Computed values

According to LDA, a (110)-oriented Sc8C2N3 surface (C2/m, #12) (16.6 Å slab) (remark: doubtful: it includes the strain energy of another functional's geometry) has a surface energy of 1.90 J/m².

At the r2SCAN+rVV10+SOC level, neutral Hf on the vanadium site in Hf2V3Co (R-3m, #166) (vs. pure elements, 24 atoms/cell) shows a formation energy of 0.89 eV.

At the PBEsol level, Sr2Au (Pnnm, #58) shows a density of states within about 0.2 eV of the Fermi level of 0.582 states/eV per atom, a shear modulus (Hill average) of 9.95 GPa, a Young's modulus (Hill average) of 26.11 GPa, a Poisson's ratio (Hill average) of 0.312, a longitudinal speed of sound in a polycrystal of 2.652 km/s and a transverse speed of sound in a polycrystal of 1.386 km/s.

At the r2SCAN+rVV10 level, Sb at the Co position (next to 3 B) in Co23B6 (Fm-3m, #225) (on 1 of 23 sublattice sites) (remark: doubtful: it includes the strain energy of another functional's geometry) shows a substitution energy of 2.58 eV.

At the rVV10 level, PtN2O2 (R-3m, #166) shows a calculated widest gap near the Fermi level of 1.538 eV and a calculated gap between filled and empty levels of 1.538 eV.

According to LDA, Pb at the Ga position (site 2 of 2) in Ag12Ga3Sn (P4/mmm, #123) (on 1 of 6 sublattice sites) (remark: doubtful: it includes the strain energy of another functional's geometry) has a substitution energy of 0.75 eV.

At the SevenNet-0 (machine-learned potential) level, Hf at the Zr position in ScZr2Al (P4/mmm, #123) (on 1 of 16 sublattice sites) (remark: doubtful: it relaxed to a cell whose proportions differ from the given one's by over 8%) shows a substitution energy of 0.11 eV.

At the HSE06 level, a (11-20)-oriented ordered InP0.5As0.5 surface (P-6m2, #187) (3.9 Å slab) (remark: doubtful: it includes the strain energy of another functional's geometry) shows a surface energy of 0.24 J/m².

According to PET-OMat-S (machine-learned potential), NbVMo2Pt8 (Fmmm, #69) has a volume of 15.4 Å³ per atom.

At the optB88-vdW level, InGaSe2 (P4/mmm) shows a calculated band gap of 0.00 eV.

According to HSE06, Cd at the Au position (8-fold site) in Y2Au3Zn4Al (C222, #21) (on 1 of 9 sublattice sites) has a density of states within about 0.4 eV of the Fermi level of 0.389 states/eV per atom.

At the PBEsol level, a neutral Pb vacancy (next to 6 S) in Pb4S3Se (R-3m) (32-atom cell, from the pure elements) shows a formation energy of 2.28 eV.

According to PBEsol, the (010) surface of Ti2V3Si4 (P21/c) (12.8 Å film) has a density of states within about 0.2 eV of the Fermi level of 0.657 states/eV per atom.

According to LDA, a neutral Ag-site vacancy (site 2 of 2) in CaAg2TeSe4 (Imma, #74) (32-atom supercell) has a density of states within about 0.4 eV of the Fermi level of 0.512 states/eV per atom.

According to r2SCAN, Al substituting for Ga (site 1 of 2) in In3GaAs4 (Cm) (1 in 6) has a lattice constant a of 7.349 Å, a lattice constant b of 4.243 Å, a lattice constant c of 27.87 Å, a mean distance from the doped site to its 4 nearest neighbours of 2.527 Å and a change in volume per atom of -0.060 %.

According to r2SCAN, CuMn2GeO6 (R3, #146) has a formation energy of -1.72 eV per atom.